Task: estimate the hybrid DFT (HSE06) result for a film, in (001) orientation, of CaLiAs (about 8 Å thick, with Cd for the outermost Ca).
Answer: electron affinity χ 2.69 eV

Task: estimate the r²SCAN+D3(BJ)-ATM result for a sheet of ZrPt4S5Se5 (Cm) (1 layer) (remark: doubtful).
Answer: electron affinity χ 4.85 eV

Task: estimate the hybrid DFT (HSE06) result for the In<sub>2</sub>NaI<sub>3</sub> (001) surface (Immm, No. 71) (14.3 Å film).
Answer: electron affinity χ 2.87 eV

Task: estimate the DFT-LDA result for a nanosheet of Te<sub>2</sub>Se (P6<sub>3</sub>mc, No. 186) (2 layers) (remark: doubtful).
Answer: electron affinity χ 5.53 eV

Q: What does DFT (r2SCAN) give for the CuYOSe (100) surface (P4/nmm, No. 129) (9.6 Å film)?
A: The electron affinity χ is 2.51 eV.

Q: What does hybrid DFT (HSE06) give for a nanosheet of CdPb<sub>2</sub>O<sub>2</sub>Cl<sub>2</sub> (C2/m, No. 12) (1 layer)?
A: The electron affinity χ is 2.38 eV.

Task: estimate the DFT-LDA result for a nanosheet of Sn<sub>3</sub>TeSe<sub>8</sub>.
Answer: electron affinity χ 5.32 eV

Task: estimate the HSEsol result for a Sn<sub>Pb</sub> center in a sheet of Pb<sub>2</sub>CaO<sub>2</sub>Cl<sub>2</sub> (1 in 10) (remark: doubtful).
Answer: electron affinity χ 2.97 eV

Q: What does vdW-DF2 give for the AgLaOSe (100) surface (P4/nmm, No. 129) (4.1 Å film)?
A: The electron affinity χ is 4.09 eV.

Q: What does r²SCAN+rVV10 give for the GaIn<sub>3</sub>ScN<sub>5</sub> (11-20) surface (R3m, No. 160) (3.4 Å film)?
A: The electron affinity χ is 3.43 eV.

Task: estimate the hybrid DFT (HSE06) result for the VLuO<sub>3</sub> (001) surface (Pnma, No. 62) (10.3 Å film) (remark: doubtful).
Answer: electron affinity χ 2.48 eV

Q: What does DFT (r2SCAN) give for the InScSe<sub>2</sub> (11-20) surface (R3m, No. 160) (9.6 Å film)?
A: The electron affinity χ is 3.74 eV.